Simulation summary

1. orthorhombic CaCu2O3 (Pmmn): r2SCAN+U formation enthalpy -1.6 eV atom⁻¹